DFT results

Crystal & Theory & Remark & Thermal conductivity at room temperature from Allen-Feldman theory [W m⁻¹ K⁻¹] & Dth at room temperature [mm²/s] \\
\hline
a-Se0.43As0.33S0.24 & r2SCAN+rVV10 & a learned potential made the glass; this method failed its lab check; its conductivities tend to be low & 0.148 & 0.108 \\
amorphous silicon-nitrogen-hydrogen (72 at.% Si, 5 at.% N and 23 at.% H, 2.150 g/cc) & r2SCAN+rVV10 & a learned potential made the glass; this method failed its lab check; its conductivities tend to be low & 0.568 & 0.329 \\
a-Te0.55Sb0.32Ge0.13 & r2SCAN+rVV10 & a learned potential made the glass; this method failed its lab check; its conductivities tend to be low & 0.155 & 0.131 \\
a-Ta0.55Nb0.45Ox & r2SCAN+rVV10 & a learned potential made the glass; the cells have voids; this method failed its lab check; its conductivities tend to be low & 0.645 & 0.317 \\
a-S-Ge-Te (30 at.% Ge and 20 at.% Te, balance S) & r2SCAN+rVV10 & a learned potential made the glass; this method failed its lab check; its conductivities tend to be low & 0.168 & 0.132 \\
a-C-Si-N (32 at.% Si and 31 at.% N, balance C, 2.604 g/cc) & r2SCAN+rVV10 & a learned potential made the glass; this method failed its lab check; its conductivities tend to be low & 1.24 & 0.645 \\
a-Hf0.52Si0.28La0.14Ti0.06O1.93 & r2SCAN+rVV10 & a learned potential made the glass; this method failed its lab check; its conductivities tend to be low & 0.685 & 0.298 \\
amorphous Ti85Pb15 oxide & r2SCAN+rVV10 & a learned potential made the glass; this method failed its lab check; its conductivities tend to be low & 0.995 & 0.393 \\
a-SnInZnOx (Sn:In:Zn = 50:25:25) & r2SCAN+rVV10 & a learned potential made the glass; this method failed its lab check; its conductivities tend to be low & 0.789 & 0.315 \\
amorphous hafnium aluminum oxynitride (Hf0.85Al0.15O1.353N0.382) & r2SCAN+rVV10 & a learned potential made the glass; this method failed its lab check; its conductivities tend to be low & 0.815 & 0.326 \\
a-Al0.54Na0.25P0.11Si0.1O1.41 & r2SCAN+rVV10 & a learned potential made the glass; this method failed its lab check; its conductivities tend to be low & 0.959 & 0.444 \\
amorphous La88Ti12 oxide & r2SCAN+rVV10 & a learned potential made the glass; this method failed its lab check; its conductivities tend to be low & 0.755 & 0.354 \\
amorphous La51Ti49 oxide & r2SCAN+rVV10 & a learned potential made the glass; this method failed its lab check; its conductivities tend to be low & 0.796 & 0.346 \\
a-Se0.72Te0.2Ge0.08 & r2SCAN+rVV10 & a learned potential made the glass; this method failed its lab check; its conductivities tend to be low & 0.132 & 0.106 \\
amorphous yttrium hafnium zirconium oxynitride (Y0.39Hf0.31Zr0.3O1.119N0.457) & r2SCAN+rVV10 & a learned potential made the glass; this method failed its lab check; its conductivities tend to be low & 0.869 & 0.368 \\
amorphous Hf65Ti35 oxide & r2SCAN+rVV10 & a learned potential made the glass; this method failed its lab check; its conductivities tend to be low & 0.898 & 0.342 \\
amorphous Hf74Ti14La12 oxide & r2SCAN+rVV10 & a learned potential made the glass; this method failed its lab check; its conductivities tend to be low & 0.807 & 0.324 \\
amorphous hafnium aluminum oxynitride (Hf0.6Al0.4O0.72N0.72) & r2SCAN+rVV10 & a learned potential made the glass; this method failed its lab check; its conductivities tend to be low & 0.764 & 0.313 \\
a-Si0.7Al0.15Sr0.15O1.78 & r2SCAN+rVV10 & a learned potential made the glass; this method failed its lab check; its conductivities tend to be low & 0.824 & 0.463 \\
a-In0.47Zn0.27W0.16Ga0.1O1.6 & r2SCAN+rVV10 & a learned potential made the glass; this method failed its lab check; its conductivities tend to be low & 0.704 & 0.285 \\
a-Hf0.8Y0.11Mg0.09O1.86 & r2SCAN+rVV10 & a learned potential made the glass; this method failed its lab check; its conductivities tend to be low & 0.828 & 0.331 \\
amorphous Zn62In24Ga14 oxide & r2SCAN+rVV10 & a learned potential made the glass; this method failed its lab check; its conductivities tend to be low & 0.779 & 0.292 \\
amorphous silicon zirconium oxynitride (Si0.82Zr0.18O0.494N1.004) & r2SCAN+rVV10 & a learned potential made the glass; this method failed its lab check; its conductivities tend to be low & 1.06 & 0.514 \\
a-Te0.58S0.22Ge0.2 & r2SCAN+rVV10 & a learned potential made the glass; this method failed its lab check; its conductivities tend to be low & 0.127 & 0.107 \\
a-Te0.43Ge0.3Se0.17P0.1 & r2SCAN+rVV10 & a learned potential made the glass; this method failed its lab check; its conductivities tend to be low & 0.137 & 0.108 \\
a-As-Te-Ge (30 at.% Te and 20 at.% Ge, balance As) & r2SCAN+rVV10 & a learned potential made the glass; this method failed its lab check; its conductivities tend to be low & 0.155 & 0.114 \\
amorphous Si59Sr33Ca8 oxynitride with 49% N & r2SCAN+rVV10 & a learned potential made the glass; this method failed its lab check; its conductivities tend to be low & 0.673 & 0.349 \\
a-S0.67Se0.19Ge0.14 & r2SCAN+rVV10 & a learned potential made the glass; this method failed its lab check; its conductivities tend to be low & 0.135 & 0.104 \\
amorphous silicon aluminum lanthanum oxynitride (Si0.51Al0.34La0.15O0.896N0.573) & r2SCAN+rVV10 & a learned potential made the glass; this method failed its lab check; its conductivities tend to be low & 0.960 & 0.457 \\
a-La0.5Nb0.5O2 & r2SCAN+rVV10 & a learned potential made the glass; this method failed its lab check; its conductivities tend to be low & 0.697 & 0.321 \\
amorphous Sb50Se25Te25 & r2SCAN+rVV10 & a learned potential made the glass; this method failed its lab check; its conductivities tend to be low & 0.162 & 0.132 \\
a-Si0.37La0.36Hf0.27O1.82 & r2SCAN+rVV10 & a learned potential made the glass; this method failed its lab check; its conductivities tend to be low & 0.627 & 0.296 \\